1. Co-decorated Σ3(111)/[1-10] coherent twin GB in fcc-Ir, substituting for Ir, 3.12 solute atoms per nm²: LDA + Landauer transport (remark: the same calculation in r2SCAN missed its lab check on pure metals' clean boundaries; what a magnetic solute adds depends strongly on the functional; may not be converged) spin-up RA product 0.477 fΩ m², RA of the spin-down channel alone 0.269 fΩ m²